With SevenNet-0 (machine-learned potential), we obtain for tetragonal CaOs2Al3 [No. 123] a K0 of 131 GPa. Calculations on cubic Hf2MnRu [No. 225] with DFT-PBEsol yield a K0 of 192 GPa. With N12, we obtain for cubic RuPtZnAl [No. 216] a K0 of 204 GPa. Calculations on rhombohedral Ag2HfCl6 [No. 148] with DFT-PBEsol yield a K0 of 15 GPa.